First-principles data

Q: What does r2SCAN meta-GGA give for C segregated at the Σ7 (321)[-111] symmetric tilt grain boundary in fcc Cu (area per solute atom of 0.96 nm²) (remark: not checked against measurements)?
A: The free-surface segregation energy from an interstitial site in bulk Cu (negative if bound) (solute at its most stable site on either fracture surface) is -0.74 eV.